Simulation summary

| Formula | Space group | System | Functional | Remark | Result |
|---|---|---|---|---|---|
| (0001)-oriented In2VTe4 surface | P-3m1 | Te termination above In, from the bulk band edges | DFT-HSE06 | - | electron affinity 3.88 eV |
| HfZrO4 | Pc | La on Zr's site next to Sr on Hf's site, an ordered alloy | DFT-HSE06 | the host may rearrange around La_Zr–Sr_Hf(+2); the host may rearrange around La_Zr–Sr_Hf(+1) | transition level above valence band (+2/+1) 0.46 eV; transition level below conduction band (+2/+1) 5.12 eV |
| SrHfSi3O9 | P-6c2 | P on Si's site, in the growth that favours it most | r2SCAN with HSE06 band edges | - | formation energy with Fermi level at valence band top (charge +1) -2.89 eV; formation energy with Fermi level at valence band top (charge -1) 7.19 eV |
| (0001)-oriented MgIrF6 surface | R-3 | half a plane of Mg termination above 3 F | DFT-r2SCAN | - | surface energy 0.61 J/m² |